Simulation summary

*MoOF$_{4}$ → *MoF$_{4}$ + *O on Mo(110) predosed with fluorine to 10.7 atoms nm⁻², A = 1.12 nm²; RPBE//rev-vdW-DF2 (remark: the layer has a lower arrangement that the search missed; the layer rearranges into a higher form than its reference, and a lower one may exist; the barrier may be far too high, as the top wasn't joined to the reactant; no saddle, as the path falls straight to the products); peak energy of the proposed reaction pathway with respect to the gaseous reactant -0.02 eV
the reaction Al(CH3CH(CH2)CH3)3* → Al(CH3CH(CH2)CH3)2* + CH3CH(CH2)CH3* on Al-terminated θ-CuAl2(001) precovered with 1.6 hfac per nm², 1.83 nm² cell, hfac: hexafluoroacetylacetonate; optB88-vdW//rev-vdW-DF2 (remark: the same calculation in rev-vdW-DF2 missed its lab check on clean surfaces' barriers; the barrier may be far too high, as the top wasn't joined to the reactant; no saddle, as the path falls straight to the products); peak energy of the proposed reaction pathway with respect to the gaseous reactant -0.82 eV